[r2SCAN] Ta3VB8 [P6/mmm]: ε2 at 3 eV excluding the intraband (Drude) term = 7.7, ε2 at 5 eV excluding the intraband (Drude) term = 9.0
[r2SCAN+rVV10] orthorhombic Sc₃ZrBi₄ [Cmmm]: ε2 at 0.5 eV excluding the intraband (Drude) term = 11, ε2 at 0.75 eV excluding the intraband (Drude) term = 13, ε2 at 1 eV excluding the intraband (Drude) term = 12, ε2 at 1.25 eV excluding the intraband (Drude) term = 14, ε2 at 1.5 eV excluding the intraband (Drude) term = 14, ε2 at 2 eV excluding the intraband (Drude) term = 18
[r2SCAN] La2CuAl [P21/m]: ε2 at 3 eV excluding the intraband (Drude) term = 9.6, ε2 at 5 eV excluding the intraband (Drude) term = 4.9
[r2SCAN] tetragonal Ta₂Pd₉Cu [P4/mmm]: ε2 at 3 eV excluding the intraband (Drude) term = 23, ε2 at 5 eV excluding the intraband (Drude) term = 6.9
[r2SCAN] tetragonal Ba₂MgAu₄Al₃ [P4̄m2]: ε2 at 3 eV excluding the intraband (Drude) term = 6.3, ε2 at 5 eV excluding the intraband (Drude) term = 6.4
[r2SCAN] monoclinic CaMg₁₁Rh [C2/m]: ε2 at 0.5 eV excluding the intraband (Drude) term = 134, ε2 at 0.75 eV excluding the intraband (Drude) term = 76, ε2 at 1 eV excluding the intraband (Drude) term = 42, ε2 at 1.25 eV excluding the intraband (Drude) term = 27, ε2 at 1.5 eV excluding the intraband (Drude) term = 20, ε2 at 2 eV excluding the intraband (Drude) term = 14
[r2SCAN] hexagonal Zr₂Mo₃Ir [P6₃/mmc]: ε2 at 0.5 eV excluding the intraband (Drude) term = 77, ε2 at 0.75 eV excluding the intraband (Drude) term = 65, ε2 at 1 eV excluding the intraband (Drude) term = 53, ε2 at 1.25 eV excluding the intraband (Drude) term = 47, ε2 at 1.5 eV excluding the intraband (Drude) term = 36, ε2 at 2 eV excluding the intraband (Drude) term = 30
[r2SCAN] monoclinic Ni₂RhSi₂ [C2/m]: ε2 at 3 eV excluding the intraband (Drude) term = 12, ε2 at 5 eV excluding the intraband (Drude) term = 9.4
[r2SCAN] orthorhombic SrRhCd₂ [Cmcm]: ε2 at 0.5 eV excluding the intraband (Drude) term = 61, ε2 at 0.75 eV excluding the intraband (Drude) term = 46, ε2 at 1 eV excluding the intraband (Drude) term = 27, ε2 at 1.25 eV excluding the intraband (Drude) term = 26, ε2 at 1.5 eV excluding the intraband (Drude) term = 23, ε2 at 2 eV excluding the intraband (Drude) term = 14
[r2SCAN] cubic Ca₃MgGa [Pm3̄m]: ε2 at 0.5 eV excluding the intraband (Drude) term = 60, ε2 at 0.75 eV excluding the intraband (Drude) term = 49, ε2 at 1 eV excluding the intraband (Drude) term = 30, ε2 at 1.25 eV excluding the intraband (Drude) term = 20, ε2 at 1.5 eV excluding the intraband (Drude) term = 16, ε2 at 2 eV excluding the intraband (Drude) term = 6.1
[r2SCAN] tetragonal Ag₅InSn₂ [I4/mmm]: ε2 at 0.5 eV excluding the intraband (Drude) term = 112, ε2 at 0.75 eV excluding the intraband (Drude) term = 45, ε2 at 1 eV excluding the intraband (Drude) term = 33, ε2 at 1.25 eV excluding the intraband (Drude) term = 36, ε2 at 1.5 eV excluding the intraband (Drude) term = 25, ε2 at 2 eV excluding the intraband (Drude) term = 15
[r2SCAN] orthorhombic ScTa₂C₃ [Immm]: ε2 at 3 eV excluding the intraband (Drude) term = 11, ε2 at 5 eV excluding the intraband (Drude) term = 11
[r2SCAN] Y2NiIn3 [Pmm2]: ε2 at 3 eV excluding the intraband (Drude) term = 13, ε2 at 5 eV excluding the intraband (Drude) term = 7.7
[r2SCAN] Ca3Cu2In9 [Immm]: ε2 at 0.5 eV excluding the intraband (Drude) term = 51, ε2 at 0.75 eV excluding the intraband (Drude) term = 63, ε2 at 1 eV excluding the intraband (Drude) term = 47, ε2 at 1.25 eV excluding the intraband (Drude) term = 37, ε2 at 1.5 eV excluding the intraband (Drude) term = 32, ε2 at 2 eV excluding the intraband (Drude) term = 25
[r2SCAN] rhombohedral LaCuAu₄Al₂ [R3̄m]: ε2 at 0.5 eV excluding the intraband (Drude) term = 71, ε2 at 0.75 eV excluding the intraband (Drude) term = 57, ε2 at 1 eV excluding the intraband (Drude) term = 43, ε2 at 1.25 eV excluding the intraband (Drude) term = 31, ε2 at 1.5 eV excluding the intraband (Drude) term = 27, ε2 at 2 eV excluding the intraband (Drude) term = 19
[r2SCAN] monoclinic Zr₂ZnGa₂ [C2/m]: ε2 at 3 eV excluding the intraband (Drude) term = 14, ε2 at 5 eV excluding the intraband (Drude) term = 11